Computed values

1. CuAl3As2Se2 [P-4m2, No. 115]: HSE06 with spin-orbit coupling where it matters, averaged at 300 K, over all directions mean hole mass in HSE06 0.80 mₑ
2. AsClF2 [Ama2, No. 40]: HSEsol static permittivity 3
3. MgZrN2 [I4_1/amd, No. 141]: a thermal average over PBEsol's bands (fitted to HSE06's) electrons' conductivity mass on HSE06's bands 0.287 mₑ
4. Al2BiAs [I-42d, No. 122]: r2SCAN+rVV10 shear modulus 34 GPa, Young's modulus 86 GPa
5. TiSn2O6 [P4_2/mnm, No. 136]: r2SCAN+U+rVV10, from the elastic constants longitudinal sound speed of a polycrystal 7.68 km/s, shear sound speed of a polycrystal 4.12 km/s, Debye temperature from the elastic constants 594 K
6. Ni2MnTi3(AsO4)6 [R3, No. 146]: r2SCAN+U density 3.99 g/cm³, energy above competing phases 47 meV/atom
7. Zn4SeS3 [R3m, No. 160]: DD-r2SCANH with spin-orbit coupling excess of the least direct gap over the band gap by DD-r2SCANH 0.00 eV
8. Ni3RhZn4(112) [Pmmm, No. 47], spin polarisation off: DFT (r2SCAN) surface energy 1.8 J/m2